Calculated properties

[HSE06+D3(BJ)//r²SCAN+rVV10] Mo_2 cluster supported on a MoTe₂ monolayer, lowest-energy isomer identified, without surface reaction (remark: the same calculation in r2SCAN+rVV10 missed its lab check; the cluster lies on the sheet's other side; rests on an intact structure that is metastable against reacting with the surface): energy released per atom on forming the adsorbed cluster from free gas-phase atoms (positive if exothermic) = 2.59 eV